{"compound": "ordered Sr₀.₅Ca₀.₅Si₀.₂₅Ge₀.₇₅N", "space_group": "No. 6", "method": "DFT (r2SCAN)", "remark": "doubtful: the cell and its end members may not have kept one structure", "energy of mixing from SrCaGe2N2 and SrCaSi2N2 in the P21/m structure [meV/atom]": 9.964}